DFT results

Formula & Space group & Functional & Result \\
\hline
LaAsOSe2 & P4/nmm & r²SCAN+rVV10 & electron effective mass m* 0.16 mₑ \\
La8Ga2Si & C2/m & r2SCAN & reflectance (λ = 450 nm) 62 %; reflectance (λ = 550 nm) 63 %; reflectance (λ = 633 nm) 63 %; reflectance (λ = 650 nm) 63 % \\
Ni2Se3O8 & C2/c & r²SCAN+U & hole effective mass at 4° from the normal to the ab plane 7.2 mₑ; m* of holes at 4° from the a-axis 10 mₑ; m*h,b 15 mₑ \\
Sc6PdIn5 & Cmmm & r2SCAN & magnetic moment 0.00 μB/atom \\
YRuBN & P4/nmm & r2SCAN & volume 12.6 A^3/atom \\
BaLaMnN4 & P21/m & r2SCAN & energy separation between the two highest valence bands 0.00 eV \\
La3RhTe2 & I4/mmm & r²SCAN+rVV10 & DOS at EF 0.68 per eV per atom \\
SrAgF4 & I41/a & r2SCAN & ΔHf -2.71 eV/atom \\
V2CoSi & Ama2 & r2SCAN & bulk modulus B 211 GPa \\
BaNpF6 & Fm-3m & HSE06 & calculated energy gap 4.26 eV \\
Na2H2P2O7·6H2O & C2/c & r²SCAN+rVV10 & elastic stiffness C44 14.5 GPa; elastic stiffness C55 15.0 GPa; elastic stiffness C66 12.2 GPa; elastic stiffness C15 4.3 GPa; elastic stiffness C25 1.2 GPa; elastic stiffness C35 0.4 GPa \\
Sr3CeTh2N6 & C2/m & r2SCAN & average atomic basin volume of strontium from Bader analysis 17.9 Å^3; average atomic basin volume of cerium from Bader analysis 17.3 Å^3; average atomic basin volume of thorium from Bader analysis 19.4 Å^3; average atomic basin volume of nitrogen from Bader analysis 17.5 Å^3 \\